Simulation summary

According to ωB97X-D3(BJ), the gas-phase addition RuO4 + SiCl(CH3)3 → RuO3(Si(CH3)3(O))Cl (remark: a species has a lower, rearranged form; a ground state's spin is unsure) has a Hirshfeld charge of the ruthenium atom in the product of 1.01 e and a Hirshfeld charge of the silicon atom in the product of 0.42 e.
According to ωB97X-D3(BJ), the gas-phase oxidative addition of Si2H6 to RuH2(PF3)3 to form RuH2(SiH3)2(PF3)3 (remark: an atom bridges the metal and another atom in the product; the path may end in a higher isomer of the product) has a Hirshfeld charge of the ruthenium atom in the product of -0.01 e.